First-principles data

Q: What does DFT (PBEsol) give for the (0001) surface of Au2Cu [P-3m1] (13.3 Å film)?
A: The work function is 4.99 eV.

Task: estimate the PBE+D3(BJ) result for a 2D form of 2H-SnS2 [P-3m1, no. 164] (1 layer).
Answer: electron affinity 5.19 eV
In experiments on SnS2 (P-3m1), the electron affinity is 4.16 eV (single crystal, 300 K, slight surface contamination, possible band bending, XPS and IPES).

Task: estimate the DFT-LDA result for a (100)-oriented SrCaSi surface [Pnma, no. 62] (8.1 Å film).
Answer: surface energy 0.77 J/m²

Q: What does DFT (PBE) give for a thin (001)-oriented layer of Ag (about 12 Å thick, with Cu for the outermost Ag)?
A: The work function is 4.39 eV.

Q: What does PBE+D3(BJ) give for a sheet of MgSn5O6 [Pm] (2 layers)?
A: The mean electron effective mass is 0.62 electron masses.

Q: What does DFT-LDA give for ScAuSi [P-6m2, no. 187] (remark: doubtful: the average over energy may be far from the value at the Fermi level itself, and can even change the other way)?
A: The density of states within about 0.4 eV of the Fermi level is 0.457 states/eV per atom.

Q: What does PBE+D3(BJ) give for a 2D form of SnPtS2Se2 [P2/m, no. 10] (1 layer)?
A: The mean electron effective mass is 0.46 electron masses.

Q: What does DFT (PBEsol) give for a (11-20)-oriented MnZnTe2 surface [R3m, no. 160] (4.3 Å film) (remark: not the ground state)?
A: The surface energy is 0.32 J/m².

Task: estimate the SevenNet-l3i5 (machine-learned potential) result for TaNbN2 [P-3m1, no. 164].
Answer: bulk modulus 322 GPa

Task: estimate the PET-OMat-S (machine-learned potential) result for neutral Va_Hf in HfSnS4 [P-3m1, no. 164] (24-atom cell, from the pure elements) (remark: doubtful: it includes the strain energy of another functional's geometry).
Answer: formation energy 8.99 eV

Q: What does HSEsol give for a (100)-oriented La4N2Se3 surface [Pnnm, no. 58] (10.8 Å film)?
A: The calculated band gap is 1.60 eV.

Q: What does PET-OMat-S (machine-learned potential) give for SnGe2SeTe2 [P3m1, no. 156]?
A: The formation energy is -0.21 eV per atom.